First-principles data

orthorhombic RaSi₂O₂N₂ in No. 60 / r2SCAN meta-GGA / closest Si–O contact distance: 1.61 angstrom / closest Si–N contact distance: 1.74 angstrom / closest Ra–O contact distance: 2.81 angstrom
triclinic C₁₃H₁₄AgClN₂O₄S₂ in No. 2 / r²SCAN + SOC / spin splitting ΔEVB: 0.00 meV / spin-splitting coefficient αVB: 0.00 eV Å / spin splitting of the conduction band: 0.00 meV / coefficient α of the linear-in-k spin splitting in the conduction band: 0.00 eV Å
YbFe2P2 in I4/mmm / r2SCAN meta-GGA / principal component of the electric field gradient at the iron site: -0.39 ×10²¹ V/m² / (Vxx − Vyy)/Vzz at the Fe site: 0.00 / principal component of the electric field gradient at the phosphorus site: 5.41 ×10²¹ V/m² / (Vxx − Vyy)/Vzz at the P site: 0.00
LaNi3Si2 in P63/mmc / r2SCAN meta-GGA / enthalpy of formation: -0.69 eV/atom
tetragonal PtTl₂I₄ in No. 123 / r²SCAN+rVV10 / average volume per atom: 39.4 A^3/atom
La2Rh2Sn in P4/mbm / r2SCAN meta-GGA / absorption cross section per unit volume of a small sphere in water from 400 to 700 nm: 15 μm²/μm³ / absorption cross section per unit volume of a small sphere in water from 700 to 1350 nm: 4.9 μm²/μm³
orthorhombic In₄MnLa in No. 51 / r2SCAN meta-GGA / principal component of the electric field gradient at the lanthanum site: 3.12 ×10²¹ V/m² / (Vxx − Vyy)/Vzz at the La site: 0.48 / abs(CQ) for La: 15.6 MHz / highest pure quadrupole resonance frequency of lanthanum: 3.25 MHz / principal component of the electric field gradient at the manganese site: 1.67 ×10²¹ V/m² / (Vxx − Vyy)/Vzz at the Mn site: 0.69
orthorhombic AgRhCa₃ in No. 69 / r2SCAN meta-GGA / real part of the dielectric constant at a wavelength of 633 nm: -6.6 / imaginary part of the dielectric constant at a wavelength of 633 nm: 11
tetragonal AlTaZr₂ in No. 123 / r2SCAN meta-GGA / abs(CQ) for Ta: 1197 MHz / highest pure quadrupole resonance frequency of tantalum: 257 MHz / principal component of the electric field gradient at the aluminum site: -0.94 ×10²¹ V/m² / (Vxx − Vyy)/Vzz at the Al site: 0.00 / abs(CQ) for Al: 3.33 MHz / highest pure quadrupole resonance frequency of aluminum: 0.999 MHz
tetragonal Al₄AuAg₃La₂ in No. 115 / r2SCAN meta-GGA / reflectance at a wavelength of 450 nm: 54 % / reflectance at a wavelength of 550 nm: 54 % / reflectance at a wavelength of 633 nm: 53 % / reflectance at a wavelength of 650 nm: 53 %
monoclinic AmI₂ (americium(II) iodide) in No. 14 / r²SCAN+rVV10 / B/G ratio: 1.87 / longitudinal sound velocity vL: 2.23 km/s / sound velocity vT (shear mode): 1.24 km/s / mean sound velocity vm: 1.38 km/s / T_Debye: 122 K / glass limit of κ_lat: 0.23 W/m-K
alpha-AgI₃O₈ / r2SCAN meta-GGA / average Ag Bader charge: 0.77 e / average I Bader charge: 2.70 e / average O Bader charge: -1.11 e
monoclinic Y₂PmTl₃S₆ in No. 12 / r²SCAN+rVV10 shifted to the HSE06 gap / a-axis refractive index at 589 nm: 2.73 / refractive index nb at 589 nm: 2.73 / refractive index along c* at a wavelength of 589 nm: 2.82
tetragonal HfMgSc₂ in No. 123 / r2SCAN meta-GGA / ε2^inter(0.5 eV): 75 / ε2^inter(0.75 eV): 42 / ε2^inter(1 eV): 35 / ε2^inter(1.25 eV): 33 / ε2^inter(1.5 eV): 20 / ε2^inter(2 eV): 22
monoclinic Mn₃Hf₂Si in No. 12 / r2SCAN meta-GGA / mean Hf Bader volume: 14.7 Å3 / mean Mn Bader volume: 14.5 Å3 / mean Si Bader volume: 17.5 Å3
Tl(IO3)3 in R-3 / r²SCAN+rVV10 / ΔE(VB1–VB2): 0.00 eV